DFT results

- gas-phase dissociative ionization e⁻ + Ta(NtBu)(NEtMe)3 → Ta(NEtMe)3⁺ + NtBu + 2 e⁻: PBE0-D3(BJ)//ωB97X-D3(BJ) (remark: not checked against measurements) thermochemical threshold energy at 0 K 10.81 eV
- the gas-phase dissociative electron attachment e⁻ + BrNO → NBr + O⁻: CCSD(T)//ωB97X-D3(BJ) (remark: not checked against measurements) thermochemical threshold energy at 0 K 4.03 eV
- gas-phase dissociative electron attachment e⁻ + SiH3CH2SiH2Me → SiH3CH2SiH2⁻ + CH3, parent molecule: 1,3-disilabutane: r2SCAN-D4//ωB97X-D3(BJ) (remark: not checked against measurements) thermochemical threshold energy at 0 K 2.17 eV
- AlBr<sub>3</sub>⁻ + AlBr<sub>3</sub> product channel of electron attachment to [AlBr<sub>3</sub>]2 in the gas phase: ωB97M-V//ωB97X-D3(BJ) (remark: not checked against measurements) thermochemical threshold energy at 0 K -0.21 eV
- ion-pair dissociation channel e⁻ + C<sub>2</sub>N<sub>2</sub> → CN⁻ + CN⁺ + e⁻ (gas phase), parent molecule: cyanogen: B2GP-PLYP-D3(BJ)//ωB97X-D3(BJ) (remark: not checked against measurements) thermochemical threshold energy at 0 K 16.28 eV
- reaction VO<sub>2</sub>(OH)(g) + e⁻ → VO(OH)⁺(g) + O(g) + 2e⁻: PBE0-D3(BJ)//ωB97X-D3(BJ) (remark: not checked against measurements) thermochemical threshold energy at 0 K 13.47 eV
- SnH<sub>3</sub>⁻ + Br dissociation channel of electron attachment to an isolated SnH<sub>3</sub>Br molecule: B2GP-PLYP-D3(BJ)//ωB97X-D3(BJ) (remark: not checked against measurements) thermochemical threshold energy at 0 K 1.58 eV
- the gas-phase ion-pair formation e⁻ + AlCl2(NH2) → AlCl(NH2)⁺ + Cl⁻ + e⁻: CCSD(T)//ωB97X-D3(BJ) (remark: not checked against measurements) thermochemical threshold energy at 0 K 8.87 eV